* 2H-MoTe₂ (space group P63/mmc) with O replacing 1% of the Te atoms (2.6×10²⁰ cm⁻³), bulk layered structure, periodically repeated neutral impurities, r2SCAN+rVV10 lattice of the pure host, spin-orbit coupling not included: TASK on r2SCAN+rVV10 geometries (remark: not checked against measurements) shift of the valence band edge on doping (aligned at the host's cores) 0.037 eV, spectral weight kept by the valence band edge 95 %, share of the valence band edge on O 1.1 %, shift of the conduction band edge on doping (aligned at the host's cores) 0.019 eV, spectral weight kept by the conduction band edge 95 %, share of the conduction band edge on O 0.2 %
* ordered Hf₀.₅Zr₀.₅O₂ in Pc, nearest-neighbor Ga_Hf–La_Hf pair, polar orthorhombic phase, Hf and Zr in alternate (001) planes, charge -1, spin 1/2, about C1 symmetry, nucleus: Hf with 7 O at 2.07 to 2.19 Å, 2.13 Å from the atom with the most spin: r2SCAN on HSE06 geometries (remark: this charge is never the stable one) net spin on the atom (in its Voronoi cell) -0.008 electrons
* TiAl in P4/mmm, Ar trapped at a vacancy of Ti, Ar next to 4 Ti and 8 Al: DFT (r2SCAN) (remark: run without spin, though r2SCAN would give the crystal moments) vibrational energy ħω of Ar in the fixed host (lowest of three modes) 14 meV, vibrational energy ħω of Ar in the fixed host (middle of three modes) 14 meV, vibrational energy ħω of Ar in the fixed host (highest of three modes) 23 meV
* diffusion of the pair of substitutional Ta and a vacancy on Ti sites along the (011) twin boundary in C54 TiSi2, lattice parameters labelled so that a < b < c: DFT (PBEsol) (remark: not checked against measurements) migration barrier (along [01-1]) 4.23 eV
* B diffusion along the Ir(111)/Ti-terminated TiN(111) coincidence interface, coincidence-site match of 16:13 surface cells, θ = 13.9°, TiN strain 0.8%, 0.8%: DFT (PBEsol) (remark: the same calculation in r2SCAN missed its lab check; an idealized interface) energy of the substitutional B above the most stable state of B there 1.08 eV, energy of the interstitial B above the most stable state of B there 0.00 eV
* single Ta adatom on the Nb(110) surface: RPBE (remark: the same calculation in r2SCAN+rVV10 missed its lab check on metal adatoms) adsorption energy from the free atom (negative if bound) -5.742 eV
* diamond cubic Si in Fd-3m, Pt on Si's site next to S on Si's site, net spin 1 μB at charge +1 and 2 μB at charge 0: hybrid DFT (HSE06) (remark: the spin is unsure; such values missed their lab check) relaxation energy (charge +1, from the geometry of charge 0) 0.12 eV, Huang Rhys factor (charge +1, from the geometry of charge 0) 5.7, effective phonon energy (charge +1, along the +1/0 configuration coordinate) 22 meV, relaxation energy (charge 0, from the geometry of charge +1) 0.12 eV, Huang Rhys factor (charge 0, from the geometry of charge +1) 5.6, effective phonon energy (charge 0, along the +1/0 configuration coordinate) 21 meV
* the reaction Rh(MeCp)* → Rh(cyclo[C(CH2)CHCHCHCH])* + H* on Rh(100): optB88-vdW//rev-vdW-DF2 (remark: the same calculation in rev-vdW-DF2 missed its lab check; a ligand is bound by another atom than usual; an adsorbate's ring lies on the surface, and has nearly left its metal; the barrier may be too low, as DFT didn't follow the whole path) activation barrier from the adsorbed reactant 0.55 eV
* gaseous H2NO, name: aminoxyl radical: G0W0@ωB97X-D3(BJ)//ωB97X-D3(BJ) (remark: not checked against measurements) binding energy of occupied level 1 (counted from the highest, with levels of like energy grouped) 9.6 eV, binding energy of occupied level 2 (counted from the highest, with levels of like energy grouped) 10.9 eV, binding energy of occupied level 3 (counted from the highest, with levels of like energy grouped) 11.4 eV, binding energy of occupied level 4 (counted from the highest, with levels of like energy grouped) 13.5 eV, binding energy of occupied level 5 (counted from the highest, with levels of like energy grouped) 15.8 eV, binding energy of occupied level 6 (counted from the highest, with levels of like energy grouped) 16.5 eV
* α-cristobalite SiO₂(101) with 4.9 Si-H sites per nm², C atom (in C2H5O2; bonded to H, 2 O and C) of reacted acetic acid (turned into C2H5O2 (with H from the slab, on Si)), adsorbate coverage of 0.61 per nm²: PBEsol ΔSCF on r2SCAN+rVV10 geometries (remark: not checked against measurements; other products may be lower) core-level C 1s binding-energy shift (relative to C bonded to 2 O and C in gaseous AcOH) -1.68 eV
* anatase titania in I4₁/amd, Al_Ti, M_tot = 2 μ_B at q = +1, M_tot = 1 μ_B at q = 0: DD-r2SCAN (remark: the same atoms are lower as another defect; the host also self-traps holes; from an extrapolated curve; such barriers missed their lab check, and real ones can be far lower) classical capture barrier from the configuration-coordinate curves (hole capture at charge 0) 0.02 eV, Marcus capture barrier (hole capture at charge 0) 0.03 eV
* an In dangling bond (backed by two As and two O) near the interface of Al2O3 on In-terminated InAs(001), 1.0 Å into the InAs from interface 1, the upper cation-terminated (001) face of InAs against Al2O3, total charge 0, reaction: In-H → bare In + H in a nearby bond: DFT (r2SCAN) (remark: one path at one site in one model; the bonds that change differ from those named; HSE06 and r2SCAN have different tops; a lower spin state wasn't relaxed; not checked against measurements) forward barrier 1.46 eV, reverse barrier 1.36 eV
* gas-phase reaction Ru(Me-amd)3 + H2O → Ru(OH)(Me-amd)2 + HMe-amd, Me-amd: N,N'-dimethylacetamidinato: transition-state theory on ωB97M-V//PBE0-D3(BJ) (remark: not checked against measurements; the saddle lies below the separated products; the barrier from the reactants' complex may be much higher) log10 of the rate per molecule in s⁻¹ under 100 Pa of the co-reactant (200 °C) -0.6, log10 of the rate per molecule in s⁻¹ under 100 Pa of the co-reactant (300 °C) 0.8, log10 of the rate per molecule in s⁻¹ under 100 Pa of the co-reactant (400 °C) 1.2
* Ge(111), with one H on each top Ge atom, etch step (*Ge)GeH2Cl + HCl(g) → *GeH + GeH2Cl2(g) (HCl breaking the last Ge-Ge back bond), 1.25 nm² cell: r2SCAN+rVV10 Ge-Cl distance at the transition state (a bond that the reaction forms) 3.06 Å, Ge-H distance at the transition state (a bond that the reaction forms) 1.79 Å, Cl-H distance at the transition state (a bond that the reaction breaks) 2.03 Å, Ge-Ge distance at the transition state (a bond that the reaction breaks) 3.01 Å, lower bound on the transition state's imaginary frequency 288 cm-1
* hydroxylated α-Al2O3(0001), with 15.3 bridging OH per nm², reaction O-ZnEt* + H2O → O-Zn(OH)* + C2H6 (co-reactant's ligand exchange; following O-H* + ZnEt2 → O-ZnEt* + C2H6; the grafted Zn is bonded to one O and two OH of the surface), 1.37 nm² cell: transition-state theory on HSE06-D3(BJ)//r2SCAN+rVV10 (remark: r2SCAN+rVV10 missed its lab check on barriers; the reference surface relaxed to a lower form) log10 of the rate of crossing the barrier in s⁻¹ (from the gas at 1 Torr, per free site, 100 °C) -7.0, log10 of the rate of crossing the barrier in s⁻¹ (from the gas at 1 Torr, per free site, 200 °C) -5.0, log10 of the rate of crossing the barrier in s⁻¹ (from the gas at 1 Torr, per free site, 300 °C) -3.6, log10 of the rate of crossing the barrier in s⁻¹ (from the gas at 1 Torr, per free site, 400 °C) -2.6, log10 of the rate constant of crossing the barrier in s⁻¹ (from the adsorbed state, 100 °C) -4.6, log10 of the rate constant of crossing the barrier in s⁻¹ (from the adsorbed state, 200 °C) -0.9
* Ga-Zn-O in the amorphous phase (Ga:Zn at. ratio 1:5), Ga atom (bonded to 4 O at 1.83 to 1.86 Å) (the higher in coupling of 2 such), quenched structure 4, no defects: LAK on r2SCAN geometries (remark: such values missed their lab check; a learned potential made the glass) quadrupole coupling C_Q of ⁷¹Ga -13.4 MHz
* enol tautomer of hexafluoroacetylacetone adsorbed on the bare MgO(100) surface, coverage 0.71 per nm², reacted: split into C5HO2F6 (on Mg) and H (on O), 1 O-H bond opened: r2SCAN+rVV10 (remark: not checked against measurements; other products may be lower) reactive adsorption energy from the gas (negative if exothermic) -2.21 eV
* wurtzite AlN in P63mc, interstitial O, net spin 0 μB at charge 0 and 1 μB at charge -1: DFT (r2SCAN) (remark: one charge is never the lowest (negative U); the carrier changes its orbital on the way; one vibration describes it poorly; from an extrapolated curve; such barriers missed their lab check, and real ones can be far lower) classical capture barrier from the configuration-coordinate curves (electron capture at charge 0) 0.41 eV, Marcus capture barrier (electron capture at charge 0) 0.18 eV, Marcus capture barrier (hole capture at charge -1) 0.00 eV
* hydroxylated m-ZrO₂(1̄11) at a bridging OH coverage of 4.5 nm⁻², N atom (in C12H29N3Ta; bonded to 2 C and Ta; N-C 1.47 to 1.48 Å, N-Ta 2.03 Å) of the adsorbed product of the step O-H* + Ta(NtBu)(NEt2)3 → O-Ta(NtBu)(NEt2)2* + HNEt2, adsorbate coverage of 0.75 per nm²: HSE06 ΔSCF on r2SCAN+rVV10 geometries (remark: not checked against measurements; the product may have lower forms) core-level N 1s binding-energy shift (relative to N bonded to 2 C and Ta in gaseous Ta(NtBu)(NEt2)3) -0.18 eV
* amorphous InGaZnO₄ surface carrying 6.9 × 10¹⁴ OH/cm², band of the rock of CH2 bonded to C and N (mixed with the rock of CH3 bonded to C; the lower in wavenumber of 2 such; 2 modes per cell) at the reacting site before the step O-H* + O-SiH2(NEt2)* → (O)2SiH2* + HNEt2 (earlier: SiH2(NEt2)2 binds at O-H and loses NEt2 as HNEt2), 1.2 nm² surface cell: DFT (PBEsol) (remark: such values missed their lab check in r2SCAN+rVV10; one small patch, and a learned potential made the glass) harmonic wavenumber (intensity-weighted mean) 762 cm-1
* 2H-MoS2 in P63/mmc, F on S's site next to N on S's site, 2H polytype, at the measured lattice, charge -1, Cs symmetry: hybrid DFT (HSE06) mean distance from N to 3 Mo neighbours (for the defect's N) 1.968 Å, mean distance from F to 2 Mo neighbours (for the defect's F) 2.177 Å
* bare (111)-oriented platinum surface, C atom (bonded to 3 H and Si; one of 2 alike) of intact adsorbed SiMe2(NMe2)2, adsorbate coverage of 0.94 per nm²: PBEsol ΔSCF on r2SCAN+rVV10 geometries (remark: not checked against measurements) core-level C 1s binding-energy shift (relative to C bonded to 3 H and Si in gaseous SiMe2(NMe2)2, after adding the adsorbate-free surface's work function) 0.37 eV
* Mo vacancy (V_Mo) close to the interface between amorphous HfO₂ and the underlying monolayer MoS₂, 3.1 Å inside the 1L-MoS₂ from interface 2, site with 6 bonds to S: HISS (remark: one site in one model; a metastable level in HSE06; the carrier is trapped on other atoms nearby; the same calculation in HSE06 missed its lab check) transition level above valence band of monolayer MoS2 (0/-1) 0.94 eV
* amorphous In-Ga-Zn oxide (In:Ga:Zn = 2:3:1), O atom (bonded to 1 In and 2 Ga; 3.27 Å from the defect) at an O vacancy (charge 0; the missing O was bonded to 2 Ga and 1 Zn; nearest metals Ga at 0.9 Å, Ga at 2.0 Å, Zn at 2.2 Å, Zn at 2.9 Å and Ga at 3.2 Å): DFT (r2SCAN) (remark: such values missed their lab check; a learned potential made the glass; includes a lasting rearrangement of the glass) quadrupole coupling C_Q of ¹⁷O 4.72 MHz, field-gradient asymmetry η 0.16
* Ga-Zn-O in the amorphous phase (Ga:Zn at. ratio 1:2), Zn atom (bonded to 4 O; 2.66 Å from the defect) at interstitial H (charge -1; as a hydroxyl; nearest metals Zn at 2.3 Å, Zn at 2.4 Å, Zn at 2.4 Å, Zn at 2.7 Å and Ga at 2.9 Å): DFT (r2SCAN) (remark: not checked against measurements; a learned potential made the glass; it may ionize in a larger cell; metals trap two of the electrons, and in HSE06 such forms are almost never as stable as charge +1; includes a lasting rearrangement of the glass; without the cell's charged background, about 0.2 eV higher per unit of positive charge; with the core hole its sign may differ) initial-state Zn 1s binding-energy shift (relative to its element's mean in the defect-free film) -0.34 eV, initial-state Zn 1s binding-energy shift (relative to the same atom without the defect) -0.03 eV
* non-crystalline In–Ga–Zn oxide with [In]:[Ga]:[Zn] = 2:1:1, O atom (bonded to 2 In, 1 Ga and 1 Zn at 2.00 to 2.23 Å), quenched structure 8, no defects: LAK on r2SCAN geometries (remark: such values missed their lab check; a learned potential made the glass) quadrupole coupling C_Q of ¹⁷O -1.99 MHz
* bixbyite In2O3 in Ia-3, Mo on In's site next to a vacancy of In, charge +1, spin 1/2, on the In site with 6 O at a mean 2.18 Å and the In site with 6 O at a mean 2.19 Å, about C1 symmetry, nucleus: In with 6 O at 2.11 to 2.22 Å, 2.16 Å from the atom with the most spin: PBEsol on HSE06 geometries (remark: this charge is never the stable one) quadrupole coupling eQVzz/h of ¹¹⁵In -101 MHz, net spin on the atom (in its Voronoi cell) -0.005 electrons
* a Si dangling bond (backed by two Si and one O) near the interface of HfO2 on Si(001), 0.6 Å into the Si from interface 2, the lower (001) face of Si against HfO2, total charge 0, reaction: among the atoms of Si• + HF, a step that breaks Hf-F and O-Hf and forms Si-F: hybrid DFT (HSE06) (remark: one path at one site in one model; a more direct path may be much lower; the reactants have a lower arrangement; not checked against measurements) forward barrier 0.49 eV
* intergranular diffusion of P along the Σ5 (310)[001] symmetrical tilt boundary in fcc Ir: RPBE (remark: the same calculation in r2SCAN missed its lab check) segregation energy from its most stable site in bulk Ir (negative if bound) -2.15 eV
* Te-doped In₂O₃ (Ia-3, 9.5×10²⁰ cm⁻³, 3.12% of In sites substituted), r2SCAN cell dimensions of the dopant-free crystal, periodic neutral dopants on 6-coordinate sites with O ligands, local point group 3, spin-orbit effects excluded: HSE06 on r2SCAN geometries (remark: not checked against measurements; another form is close in energy, and other methods may prefer it) shift on doping of the lowest level into which the conduction band edge splits -1.640 eV, spectral weight of the lowest level into which the conduction band edge splits 24 %, shift on doping of the second-lowest level into which the conduction band edge splits 0.239 eV, spectral weight of the second-lowest level into which the conduction band edge splits 74 %
* transfer of the cyclopentadienyl ring from adsorbed CpHf(N(CH₃)₂)3 to the Hf/N-terminated HfN(100) surface to leave adsorbed Hf(N(CH₃)₂)3: rev-vdW-DF2 (remark: this method puts whole depositions too far uphill) reaction energy (each species adsorbed separately) -0.93 eV
* freestanding (111)-oriented cubic fluorite CeO₂ (Fm-3m) film 5 cation layers thick, 3 HF adsorbed on each surface per 51 Å² cell: r2SCAN+rVV10 (remark: not checked against measurements) mean bond length in cation layer 1 (counted from the surface, mean of both faces) 2.311 Å, mean bond length in cation layer 2 (counted from the surface, mean of both faces) 2.349 Å, mean bond length in cation layer 3 (counted from the surface, mean of both faces) 2.350 Å